The (10-11) surface plane of rhombohedral aluminum carbide (11.5 Å film) was studied in DFT-PBE, where its mean nearest-neighbor separation equals 1.963 Å, its film thickness t from the outermost nuclear positions equals 9.937 Å and its shortest interatomic distance d<sub>min</sub> equals 1.892 Å.